| Compound | Case | Theory | Remark | log10 of the rate constant (s⁻¹) for reaction from the adsorbed state at 100 °C | log10 of the rate constant (s⁻¹) for reaction from the adsorbed state at 200 °C | log10 of the rate constant (s⁻¹) for reaction from the adsorbed state at 300 °C | log10 of the rate constant (s⁻¹) for reaction from the adsorbed state at 400 °C |
|---|---|---|---|---|---|---|---|
| α-cristobalite SiO2(101) with 4.9 single silanols per nm² | reaction O-H* + SiMe2(OMe)2 → O-SiMe2(OMe)* + MeOH (first ligand exchange), 1.63 nm² cell | transition-state theory on HSE06-D3(BJ)//r2SCAN+rVV10 with a ωB97M-V cluster correction | r2SCAN+rVV10 missed its lab check on barriers; a higher saddle may lie on the way | -3.6 | -0.3 | 1.9 | 3.4 |